First-principles data

Crystal & Space group & Functional & Result \\
\hline
NaAuH2 & R-3m & r2SCAN shifted to the HSE06 gap & refractive index at long wavelengths 2.31; electronic permittivity 5.32; refractive index at 589 nm 2.61; birefringence at long wavelengths 0.373; birefringence at 589 nm 0.702; onset of direct absorption at 1 per μm 2.75 eV \\
monoclinic As1 La4 Se1 Te2 & P2/m & r2SCAN+rVV10 & bulk modulus 66 GPa \\
tetragonal Ga1 In1 Te4 Zn1 & I-4 & r2SCAN + spin-orbit coupling & valence split off energy 0.82 eV; valence spin splitting 0.00 meV; valence spin splitting coefficient α 0.20 eV Å; conduction spin splitting 11 meV; conduction spin splitting coefficient α 0.55 eV Å \\
tetragonal Ca1 Cr1 Mn1 P2 & I-4m2 & r2SCAN & elastic constant (C11) 151 GPa; elastic constant (C12) 20.1 GPa; elastic constant (C13) 34.8 GPa; elastic constant (C33) 67.0 GPa; elastic constant (C44) 21.6 GPa; elastic constant (C66) 43.4 GPa \\
hexagonal Ag3 Au3 In1 & P6$_{3}$/m & r2SCAN & interband ε2 (0.5 eV) 169; interband ε2 (0.75 eV) 70; interband ε2 (1 eV) 37; interband ε2 (1.25 eV) 21; interband ε2 (1.5 eV) 12; interband ε2 (2 eV) 5.7 \\
BiCdO2Cl & P21/m & r2SCAN+rVV10 & gap slope with pressure 45.4 meV/GPa; calculated gap slope with log volume -2.36 eV; calculated least direct gap slope with log volume -1.56 eV; hydrostatic bulk modulus 52.0 GPa \\
tetragonal Hf3 Ni12 Ta1 & P4/mmm & r2SCAN & mean Bader charge (Hf) 1.63 e; mean Bader charge (Ta) 1.35 e; mean Bader charge (Ni) -0.52 e \\
monoclinic Li2 Na3 O6 Ru1 & C2/m & r2SCAN & states at the Fermi level per eV per atom of its element (Ru 4d) 1.40; states at the Fermi level per eV per atom of its element (O 2p) 0.35 \\
orthorhombic Be1 Ra2 Sb2 & Ibam & r2SCAN+rVV10 & mean Bader basin volume (Ra) 35.4 Å³; mean Bader basin volume (Be) 4.9 Å³; mean Bader basin volume (Sb) 52.4 Å³ \\
monoclinic Ba1 Ga2 O6 Si1 & C2/c & r2SCAN shifted to the HSE06 gap & onset of direct absorption at 1 per μm 5.06 eV; calculated onset above band gap 0.29 eV; onset of direct absorption at 10 per μm 6.04 eV; direct absorption at 589 nm 0.00 per μm; efficiency of an ideal solar cell 0.5 μm thick by direct absorption 0.0 % \\
BaMgIn & Pnma & r2SCAN & absorption of a small sphere in water (400 to 700 nm) 19 μm²/μm³; absorption of a small sphere in water (700 to 1350 nm) 6.3 μm²/μm³ \\
orthorhombic Ga1 Pd2 Pt7 Sb2 & Cmmm & r2SCAN & electrons per atom (filled shells, Pd 4d) 9.3; band centre from the Fermi level (filled shells, Pd 4d) -3.12 eV; electrons per atom (filled shells, Pt 5d) 9.0; band centre from the Fermi level (filled shells, Pt 5d) -3.25 eV; electrons per atom (filled shells, Ga 4s) 1.2; band centre from the Fermi level (filled shells, Ga 4s) -7.13 eV \\
tetragonal Cu1 In5 Se8 & P-42m & r2SCAN+rVV10 & hole mass (in the ab plane) 1.1 m_e; hole mass (along c) 9.3 m_e \\
tetragonal Cu1 Hf1 P2 & P4/nmm & r2SCAN & states at Fermi level with spin-orbit coupling 0.31 per eV per atom; cohesive energy with spin-orbit coupling 4.93 eV/atom \\
MnCrSb2O8 & Cmmm & r2SCAN+U & electron density of states mass 5.4 m_e; effective density of conduction states at 300 K 3.2e+20 per cm³; distance to the next conduction band of its spin 1.15 eV; hole mass 3.3 m_e; hole density of states mass 4.5 m_e; effective density of valence states at 300 K 2.4e+20 per cm³ \\
tetragonal Cu2 Pt1 Zn5 & I4/mmm & r2SCAN & volume 13 Å³/atom \\
trigonal Ba1 Se6 Ta2 & P-31m & HSE06 & calculated band gap 1.7 eV \\
Ce2ThO6 & I4/mmm & r2SCAN + spin-orbit coupling & valence spin splitting 0.00 meV; valence spin splitting coefficient α 0.00 eV Å; conduction spin splitting 0.00 meV; conduction spin splitting coefficient α 0.00 eV Å \\
BaCu3 & P63/mmc & r2SCAN & field gradient Vzz (Ba) -14.4 ×10²¹ V/m²; field gradient's asymmetry (Ba) 0.00; quadrupole coupling size (Ba) 82.3 MHz; highest NQR line (Ba) 41.2 MHz \\
monoclinic Ag1 Cd1 F6 Sr1 & C2 & r2SCAN & hole mass (along [10−1]) 4.6 m_e \\
cubic Ag1 N1 Ni3 & Pm-3m & r2SCAN & energy of formation 0.0 eV/atom \\
hexagonal Hg3 Li1 & P6$_{3}$/mmc & r2SCAN & colour CIELAB (L*) 90; colour CIELAB (a*) -1; colour CIELAB (b*) 0.00; colour CIELAB (C*) 1 \\
monoclinic C$_{12}$H$_{15}$ClO$_{3}$ & P2$_{1}$ & r2SCAN+rVV10 & energy above hull 169 meV/atom; cohesive energy 4.71 eV/atom; density 1.55 g/cm³ \\
monoclinic Ge2 La2 Rh1 & C2/m & r2SCAN & states at the Fermi level per eV per atom of its element (La 5d) 0.62; states at the Fermi level per eV per atom of its element (La 4f) 0.088; states at the Fermi level per eV per atom of its element (Rh 4d) 0.60; states at the Fermi level per eV per atom of its element (Ge 4s) 0.018; states at the Fermi level per eV per atom of its element (Ge 4p) 0.51 \\